Task: estimate the r2SCAN result for InZn₃Sc₂ in Fmmm, #69.
Answer: net magnetization 0.12 Bohr magnetons per atom

Task: estimate the r2SCAN shifted to the HSE06 gap result for Li4Tb3ErS8 in R-3m.
Answer: static refractive index n(0) 2.33, high-frequency relative permittivity 5.45, index of refraction at 589 nm 2.45, birefringence Δn at long wavelengths 0.098, birefringence at a wavelength of 589 nm 0.120 and ν_d 15

Q: What does r2SCAN+SOC give for V₁₁Ti₂ in R3̄m, #166?
A: The spin magnetization is 0.09 T.

Task: estimate the r2SCAN result for TaSb2 in I4/mcm.
Answer: mean atoms-in-molecules (AIM) basin volume for Ta 16.5 Å3 and mean atoms-in-molecules (AIM) basin volume for Sb 24.9 Å3